DFT results

We ran PBEsol on Cd8Zr3TiO16 (space group P2) and found that its formation energy is -2.06 eV per atom.